Task: estimate the harmonic transition-state theory on RPBE//rev-vdW-DF2 result for cyclo[CH₂CH₂CH₂CH₂CH₂]* → cyclo[CH₂CH₂CH₂CH₂CH]* + H* on N/Ti-terminated TiN(100) (remark: the reactant is unbound in this method, so this means little).
Answer: log10 of the forward rate constant in s⁻¹ (200 °C) -5.4, log10 of the forward rate constant in s⁻¹ (300 °C) -2.5 and log10 of the forward rate constant in s⁻¹ (400 °C) -0.4

Task: estimate the harmonic transition-state theory on RPBE//rev-vdW-DF2 result for the reaction CH2* → CH* + H* on Ir(111) precovered with 7.8 CH per nm² (1.03 nm² cell).
Answer: log10 of the forward rate constant in s⁻¹ (200 °C) 10.7, log10 of the forward rate constant in s⁻¹ (300 °C) 11.1, log10 of the forward rate constant in s⁻¹ (400 °C) 11.4 and log10 of the backward rate constant in s⁻¹ (300 °C, per site at unit coverages) 9.0

Task: estimate the harmonic transition-state theory on optB88-vdW//rev-vdW-DF2 result for the reaction AlCl2I* → AlClI* + Cl* on Al-terminated θ-CuAl2(001) (remark: the same calculation in rev-vdW-DF2 missed its lab check on barriers).
Answer: log10 of the forward rate constant in s⁻¹ (200 °C) 8.8, log10 of the forward rate constant in s⁻¹ (300 °C) 9.5, log10 of the forward rate constant in s⁻¹ (400 °C) 9.9, log10 of the backward rate constant in s⁻¹ (300 °C, per site at unit coverages) 9.3 and log10 of the reaction probability per collision from the gas (300 °C) 0.0

Q: What does harmonic transition-state theory on rev-vdW-DF2 give for the SiCl₄* → SiCl₃* + Cl* step on ruthenium/silicon-terminated CsCl-type RuSi(110) (remark: this method missed its lab check on barriers; DFT didn't follow the whole path)?
A: The log10 of the forward rate constant in s⁻¹ (200 °C) is 5.7, the log10 of the forward rate constant in s⁻¹ (300 °C) is 6.9, the log10 of the forward rate constant in s⁻¹ (400 °C) is 7.7, the log10 of the backward rate constant in s⁻¹ (300 °C, per site at unit coverages) is -2.6 and the log10 of the reaction probability per collision from the gas (300 °C) is -5.5.

Task: estimate the harmonic transition-state theory on r²SCAN+rVV10//rev-vdW-DF2 result for the reaction Mo((CH3)3CN)2(N(CH3)2)2* → Mo((CH3)3CN)2(N(CH3)2)* + N(CH3)2* on Si-terminated Mo3Si(110) (remark: the same calculation in rev-vdW-DF2 missed its lab check on barriers; the barrier may be far too high, as the path may not begin at the reactant's lowest pose).
Answer: log10 of the forward rate constant in s⁻¹ (200 °C) 4.2, log10 of the forward rate constant in s⁻¹ (300 °C) 5.8, log10 of the forward rate constant in s⁻¹ (400 °C) 6.9, log10 of the backward rate constant in s⁻¹ (300 °C, per site at unit coverages) -2.9 and log10 of the reaction probability per collision from the gas (300 °C) 0.0

Q: What does harmonic transition-state theory on optB88-vdW//rev-vdW-DF2 give for the surface reaction AlFI₃* → AlFI₂* + I* on the Al-terminated γ-TiAl(110) surface (remark: the same calculation in rev-vdW-DF2 missed its lab check on barriers)?
A: The log10 of the forward rate constant in s⁻¹ (200 °C) is 7.1, the log10 of the forward rate constant in s⁻¹ (300 °C) is 8.0, the log10 of the forward rate constant in s⁻¹ (400 °C) is 8.7 and the log10 of the backward rate constant in s⁻¹ (300 °C, per site at unit coverages) is 3.2.

Q: What does harmonic transition-state theory on optB88-vdW//rev-vdW-DF2 give for the reaction Ni(CH3N(CH3)CH2C(CH3)O)(dmap)* → Ni(dmap)* + CH3N(CH3)CH2C(CH3)O* on Ni(111) (dmap: 1-dimethylamino-2-propoxide) (remark: the same calculation in rev-vdW-DF2 missed its lab check on barriers; no saddle was found on the path)?
A: The log10 of the forward rate constant in s⁻¹ (200 °C) is 10.1, the log10 of the forward rate constant in s⁻¹ (300 °C) is 10.8, the log10 of the forward rate constant in s⁻¹ (400 °C) is 11.3 and the log10 of the backward rate constant in s⁻¹ (300 °C, per site at unit coverages) is 9.5.

Task: estimate the harmonic transition-state theory on r²SCAN+rVV10//rev-vdW-DF2 result for the surface reaction AlBr(ads) + H(ads) → Al(ads) + HBr(ads) on Al-terminated Al₃Ti(110) (remark: the same calculation in rev-vdW-DF2 missed its lab check on barriers; only an estimate, as no saddle converged).
Answer: log10 of the forward rate constant in s⁻¹ (200 °C, per site at unit coverages) -7.6, log10 of the forward rate constant in s⁻¹ (300 °C, per site at unit coverages) -3.9, log10 of the forward rate constant in s⁻¹ (400 °C, per site at unit coverages) -1.3 and log10 of the backward rate constant in s⁻¹ (300 °C, per site at unit coverages) 10.6